At the HISS level, the (100) face of Zn2PdLaSi in Imm2, no. 44 (8.5 Å thin film) shows an electron work function of 3.33 eV.
According to r2SCAN, a substitutional Nb impurity at the Cr site (Nb(Cr)) in AuCrSe4 in P2/m, no. 10 (1 out of 4) (remark: doubtful) has a substitutional energy of 0.22 eV.
At the PBEsol level, NbNaK2Se4 in I-42m, no. 121 shows a V/N of 28.9 Å³ per atom.
At the HSE06 level, a neutral missing Au atom (V(Au)) (site 4 of 5) in In6Au5Sb4 in P1, no. 1 (periodic cell with 30 atoms) shows a density of electronic states g(E) within roughly 0.4 eV on either side of the Fermi level of 0.332 states/eV per atom.
According to PET-OMAD-S+D3(BJ) (machine-learned potential), Ga3Al2P2As3 in Cm, no. 8 has a formation enthalpy of -0.35 eV atom⁻¹.
According to PBEsol, Sc2YN3 in P4/nmm, no. 129 (remark: without LO-TO splitting) has a maximum zone-center phonon frequency (no LO-TO splitting) of 629 cm-1.
According to r2SCAN, the (010) surface of Mg2Y3Au3Zn in Amm2 (13.0 Å film) has an electron work function of 3.39 eV.
According to HISS, the (110) face of AlLiRb2H6 in Fm-3m, no. 225 (11.3 Å thin film) has a valence band maximum below the vacuum level of 5.30 eV.